With r2SCAN molecular dynamics, we obtain for the recoil ejection of Al from the surface of initially bare Al(100), then modified (added F: 0.8 per nm²) (kick along the outward normal to the Al atom, which has 8 Al-Al and 1 Al-F bonds to the surface and lies 1.16 Å below the highest atom, 1.27 nm² cell at 0 K, one trajectory after a recoil of 4.996 eV) a maximum restoring force F_max on Al of 2.34 eV/Å, a vertical rise Δz of Al at maximum force of 0.52 angstrom, an outgoing angle θ_out measured from the normal as the Al gets clear of the surface of 37 deg, an in-plane kinetic energy of Al on leaving the surface of 0.27 eV, a kinetic energy of the substrate when Al clears the surface of 0.23 eV and a largest substrate-atom displacement u_max at the instant the emitted Al gets clear of 1.90 angstrom.
With DFT-r2SCAN, we obtain for a defect pair of Be substituting for Al and Y substituting for Al (Be_Al–Y_Al) in wurtzite aluminum nitride (in the q = -1 charge state) a Bader charge of one N atom 3.5 Å from the defect center of -2.31 e, a q_Bader(Al) averaged over 2 atoms 4.0 Å from the defect center of 2.40 e and a q_Bader(Al) averaged over 2 atoms 4.3 Å from the defect center of 2.40 e.
Calculations on an In atom (bonded to 5 O; to 6 O without the defect; 2.14 Å from the defect) at an O vacancy (charge 0; the missing O was bonded to 4 In; nearest metals In at 1.7 Å, In at 2.1 Å, In at 2.1 Å, In at 2.3 Å and Ga at 3.3 Å) in amorphous In-Ga-Zn oxide (In:Ga:Zn = 3:2:1) with DFT-r2SCAN (remark: such values missed their lab check, which had only other elements; a learned potential made the glass) yield an indium-115 quadrupolar coupling C_Q of 227 MHz and a quadrupolar asymmetry parameter η_Q of 0.05.
With DFT-r2SCAN, we obtain for Te-doped AlP (F-43m, 3.8×10²⁰ cm⁻³, 1.56% of P sites substituted) (neutral dopants in a periodic supercell, undoped r2SCAN lattice parameters, without SOC) (remark: not checked against measurements) a Fermi level relative to the conduction band minimum of the undoped host at the same electron concentration with a jellium background of 0.234 eV.
Calculations on substitutional Cu (Cu_Ge) in diamond-cubic germanium in #227 (at the measured lattice, charge 0, spin 1/2, about Cs symmetry, nucleus: Cu with 4 Ge at 2.30 to 2.38 Å, part of the defect and with the most spin) with PBEsol on HSE06 geometries (remark: probably depends on the cell's size; sensitive to the k-mesh) yield a net unpaired spin inside the atomic Voronoi polyhedron of 0.098 electrons.
With RPBE//rev-vdW-DF2, we obtain for the reaction H2* → 2 H* on Ru/Si-terminated CsCl-type RuSi(110) precovered with 6.2 P per nm² (in-plane cell area 0.97 nm²) (remark: it binds differently on the clean surface) a transition-state destabilisation relative to the clean surface, both energies referenced to the gas (positive = less stable) of 0.89 eV.
With DFT-r2SCAN, we obtain for Ce substituting for Mg (Ce_Mg) in magnesium aluminum oxide spinel (remark: the spin is unsure) an unpaired-electron count n_unp at a net charge of +2 of 0.0, an unpaired-electron count n_unp at a net charge of +1 of 1, an unpaired-electron count n_unp at a net charge of 0 of 2, a Ce local moment for q = +1 (PAW sphere) of 0.96 μ_B and a Ce local moment for q = 0 (PAW sphere) of 1.36 μ_B.
Calculations on a Ga atom (with a share of the trapped electrons; neighbours O at 1.85, 1.88 and 1.89 Å; nearest metal Zn at 2.45 Å; 4.6 Å from the defect) at interstitial H (charge -1; as a hydroxyl; nearest metals Zn at 2.6 Å, Zn at 2.7 Å, In at 3.0 Å, Ga at 3.5 Å and In at 3.8 Å) in low-density a-InGaZnO4 (ρ = 4.75 g/cm³) with LAK ΔSCF on r2SCAN geometries (remark: not checked against measurements; a learned potential made the glass; the structure isn't a minimum in HSE06; metals trap two of the electrons, and in HSE06 such forms are almost never as stable as charge +1; includes a lasting rearrangement of the glass; without the cell's charged background, about 0.2 eV higher per unit of positive charge) yield an E_B(Ga 2p) − ⟨E_B(Ga 2p, defect-free film)⟩ of -0.93 eV.
Calculations on the V_Al–C complex in Al3Ru2 in #139 (C–vacancy complex on the most favourable inequivalent Al site, first shell 4 Ru and 1 Al, with vacancy formation, C drawn from diamond, Al reservoir the pure element) with RPBE on rescaled r2SCAN geometries (remark: not checked against measurements) yield a solution energy without ZPE correction of 2.46 eV.
With DD-PBE0 on HSE06 geometries, we obtain for a defect pair of Mn substituting for Ga and Sc substituting for Ga (Mn_Ga–Sc_Ga) in wurtzite gallium(III) nitride in #186 (charge +2, spin 1, about Cs symmetry, nucleus: N with 1 Mn at 1.80 Å and 3 Ga at 2.04 Å, 1.8 Å from the atom with the most spin, mean of 2 alike) a ¹⁴N isotropic hyperfine coupling constant of -2.49 MHz, a ¹⁴N dipolar HFCC A_dip (A∥ = A_iso + 2A_dip) of -2.02 MHz, a ¹⁴N NQCC of 1.12 MHz and a net unpaired spin inside the atomic Voronoi polyhedron of -0.042 electrons.
With r2SCAN ΔSCF on r2SCAN+rVV10 geometries, we obtain for a Br atom (in a molecule with no bond to the surface; bonded to 3 F) of intact adsorbed BrF3 on (101) surface of α-cristobalite SiO2 with a single-silanol density of 4.9 nm⁻² (coverage 0.61 × 10¹⁴ cm⁻²) (remark: its lab check passed, but had no case like this; less sure, as electrons probably drifted into a level that the hole pulls down) a Br 3d5/2 binding energy (referenced to the vacuum level of the adsorbate-free surface, calibrated to one measured line) of 80.60 eV.
With harmonic transition-state theory on rev-vdW-DF2, we obtain for the reaction Ru(dmbd)(CO)3* → Ru(dmbd)(CO)2* + CO* on Ru(10-15) precovered with 5.9 NH per nm² (1.69 nm² cell, dmbd: 2,3-dimethylbutadiene) (remark: this method missed its lab check on clean surfaces' barriers; the barrier may be far too high, as the path may not begin at the reactant's lowest pose; the layer rearranges into a higher form than its reference, and a lower one may exist; the search may have missed a lower arrangement of the layer; the barrier may be far too high, as the top wasn't joined to the reactant; no saddle, as the path falls straight to the products; may be too fast, as any rise to the separated fragments isn't counted) a log10(reaction probability per collision from the gas) at 300 °C, site blocking by the layer ignored of 0.0.
Calculations on Re diffusion by exchange with a vacancy in niobium diboride in #191 (replacing niobium, with a niobium-site vacancy as its partner) with RPBE on r2SCAN geometries (remark: not checked against measurements) yield a solute–vacancy binding energy (positive = attractive) of 0.17 eV.
Calculations on an O atom (neighbours Ga at 1.81 Å (which has 4 O), Zn at 2.08 Å (5 O), In at 2.14 Å (5 O); 2.91 Å from the defect) at interstitial H (charge -1; as H on metal; nearest metals Ga at 1.6 Å, Zn at 2.6 Å, Ga at 2.8 Å, Zn at 2.9 Å and In at 3.0 Å) in amorphous In-Ga-Zn-O (In:Ga:Zn = 1:2:1) with DFT-r2SCAN (remark: such values missed their lab check; a learned potential made the glass; usually not the lowest form at this charge; includes a lasting rearrangement of the glass) yield a ¹⁷O quadrupolar coupling constant C_Q of 6.11 MHz and a quadrupolar asymmetry parameter η_Q of 0.53.
With DFT-r2SCAN, we obtain for Co substituting for Ti (Co_Ti) in tetragonal strontium titanium oxide (spin state with total moment 3 μB for defect charge 0 and 4 μB for defect charge -1, metastable form of the defect at charge 0) (remark: the spin is unsure; a lower electronic state was found; depends on the cell's size; the host itself traps this carrier about as well; may include a distortion of the host itself; this method missed its lab check) a transition level ε(0/−1) measured from the VBM of 0.71 eV and a transition level ε(0/−1) measured down from the CBM of 1.59 eV.
Calculations on cerium(IV) oxide in #225 (CaF2-type, under pure shear stress on (001) along [100]) with DFT-r2SCAN (remark: this method missed its lab check; in r2SCAN an instability sets in before the peak) yield a τ_ideal (true shear stress, first peak) of 16.9 GPa and a ratio of ideal shear strength to shear modulus of 0.308.
With B3LYP-D4/C-PCM, we obtain for intermediate 1 in the scission of the Ti-O bond of TiO2 (cluster model Ti(OH)3-OTi(OH)3) by H3PO4 in an aqueous medium (1 further explicit water, etchant at 1 mol/L, a path on which the metal first binds the new group; at this point: with the bond whole and a new group other than water on the metal) a length of the Ti–O bond to the leaving group of 1.877 angstrom.
With binary-encounter-Bethe (BEB) theory on G0W0 levels//ωB97X-D3(BJ), we obtain for gaseous ZrCl3(OtBu) (name: (tert-butoxo)trichlorozirconium) (remark: not checked against measurements) a total electron-impact ionization cross section at 100 eV of 26.3 Å², a total electron-impact ionization cross section at 200 eV of 20.7 Å², a total electron-impact ionization cross section at 500 eV of 12.1 Å² and a total electron-impact ionization cross section at 1000 eV of 7.31 Å².
Calculations on B on Be's site in wurtzite BeO in P63mc (net spin 0 μB at charge -3 and 1 μB at charge -4, in a metastable form at charge -3) with r2SCAN + one-dimensional multiphonon theory with HSE06 coupling (remark: the same atoms are lower as another defect; an unsure charge correction; the repulsion is overstated; such values missed their lab check badly, and real capture can be far faster) yield a direct multiphonon electron capture cross-section at 300 K, charge state -3 of 1.2e-24 cm².
Calculations on a free-standing 0.48 nm diameter [110] nanowire of W2N in I41/amd (9 atoms per repeat, as W6N3) with PBEsol on rescaled r2SCAN geometries (remark: this method missed its lab check on elements' work functions; partly reconstructed from the ideal cut) yield a work function of 3.94 eV.
Calculations on Si3H8(ads) → SiH3SiH2(ads) + SiH3(ads) on C54-TiSi2(131), Si/Ti-terminated, Miller indices referred to axes a < b < c with optB88-vdW//rev-vdW-DF2 (remark: not checked against measurements; an adsorbate has partly split) yield a reaction energy with each species adsorbed separately of -1.31 eV.
With DFT-r2SCAN, we obtain for polar orthorhombic (Pca21) Hf0.5Zr0.5O2 with Sr on 3.12% of the cation sites and compensating vacancies on 1.56% of the O sites ((001) film at +2% biaxial strain, one quasi-random Zr16Hf15SrO63 cell, uniform polarization reversal with the polar and spacer layers swapping roles) (remark: the same calculation in r2SCAN+rVV10 missed its lab check; real films switch at far lower fields) a homogeneous-switching coercive field from the path's steepest slope, forward of 17.2 MV/cm and an intrinsic switching field from the maximum slope of the energy path, backward of 12.4 MV/cm.
With RPBE//r2SCAN+rVV10, we obtain for the reaction O-H* + BF3 → O-BF2* + HF (first ligand exchange) on hydroxylated α-Al2O3(0001) surface bearing 15.3 bridging OH per nm² (in-plane supercell area of 1.37 nm²) (remark: r2SCAN+rVV10 missed its lab check on barriers; a higher saddle may lie on the way) a barrier height ΔE‡ referenced to the adsorbed reactant state of 1.18 eV, an E_TS relative to the separated reactants of 0.59 eV, a reverse barrier from an intermediate of 0.78 eV and an overall ΔE‡ including the desorption step (greatest rise from any state to any that follows it) of 1.18 eV.
Calculations on an O atom (bonded to 2 In and 2 Ga; 2.84 Å from the defect) at interstitial H (charge -1; as H on metal; nearest metals Ga at 1.6 Å, In at 2.3 Å, In at 3.0 Å, Ga at 3.4 Å and In at 3.5 Å) in amorphous In-Ga oxide (In:Ga = 3:1) with DFT-r2SCAN (remark: not checked against measurements; a learned potential made the glass; usually not the lowest form at this charge; includes a lasting rearrangement of the glass; without the cell's charged background, about 0.2 eV higher per unit of positive charge; with the core hole its sign may differ) yield an initial-state O 1s binding energy relative to the average for oxygen in the defect-free film of 0.35 eV and an initial-state O 1s core-level binding energy shift relative to the same atom in the defect-free structure of 0.10 eV.